Computed values

Within DFT-r2SCAN, O diffusion along the Σ19 (116)[1-10] symmetric tilt grain boundary in bcc W (remark: this method missed its lab check) is found to have a segregation energy from its most stable site in bulk W (negative if bound) of -3.62 eV.
The band of the N-H stretch of weakly hydrogen-bonded NH2 bonded to Hf and Si (one mode per cell) at the reacting site after the step N-H* + HfCl4 → N-HfCl3* + HCl on α-cristobalite SiO₂(101) surface with 4.9 NH₂/nm² (cell covering 1.6 square nanometres) was studied in HSE06-D3(BJ) (remark: not checked against measurements; one of several forms of this termination; the product may have lower forms), where its infrared intensity (per cell, field normal to the surface) equals 0.0 km/mol.
an O vacancy with added 2 F near the interface of GeO2 on Ge(001) (0.4 Å into the amorphous GeO2 from interface 1) was studied in DFT-r2SCAN (remark: one site in one model; not checked against measurements), where its passivation reaction energy (negative if exothermic) exchanging atoms with F2 molecules (Fermi level at mid-gap of Ge) equals -7.33 eV and its passivation reaction energy (negative if exothermic) from 2 HF, releasing H2 (Fermi level at mid-gap of Ge) equals -1.70 eV.
a (221)-oriented TiN surface (space group Fm-3m, #225) (unreconstructed step, vicinal (111) with Ti-terminated terraces, lowest-energy edge in PBEsol at midway chemical potentials, least-coordinated atom Ti (3 neighbours), 0.67 extra N atoms per period compared with bulk and terraces) was studied in DFT-PBEsol (remark: not checked against measurements), where its surface energy (chemical potentials midway between the pure elements' limits) equals 3.42 J/m².
Within DFT-r2SCAN, the N_Se-Re_W associate in 2H-WSe₂ (space group P6₃/mmc, #194) (2H polytype, at the measured lattice, charge 0, Cs symmetry, local vibrational mode: the highest of 4) is found to have a harmonic wavenumber of 574 cm-1 and a harmonic wavenumber (¹⁵N in place of ¹⁴N at the defect's N) of 555 cm-1.
Within DFT-r2SCAN, H at an interstitial site in amorphous In-Sn-Zn oxide (In:Sn:Zn = 4:1:1 at. ratio) (sample #5, 150 atoms) (remark: a learned potential made the glass; not checked against measurements; the RPA puts such levels lower in energy; the trap may ionise in a larger cell) is found to have a transition level below conduction band (+1/-1, between each charge's most stable site) of -1.03 eV.
Within DD-PBE0 on HSE06 geometries, Si on Hf's site next to W on Hf's site in monoclinic HfO2 (space group P21/c) (charge -2, spin 1, about C1 symmetry) (remark: may be spin-contaminated) is found to have a net spin on all the Hf atoms of 0.05 electrons, a net spin on all the O atoms of 0.29 electrons, a net spin on all the Si atoms of -0.59 electrons and a net spin on all the W atoms of 2.25 electrons.
Within PBEsol on HSE06 geometries, Mg on Al's site next to Mg on Al's site in wurtzite AlN (space group P63mc) (charge 0, spin 1, about Cs symmetry, nucleus: Mg with 4 N at 1.97 to 2.29 Å, part of the defect, 2.02 Å from the atom with the most spin) (remark: the isotropic part lacks core polarization) is found to have an isotropic ²⁵Mg hyperfine coupling a of 3.63 MHz and an axial ²⁵Mg hyperfine coupling b (A∥ = a + 2b) of -0.77 MHz.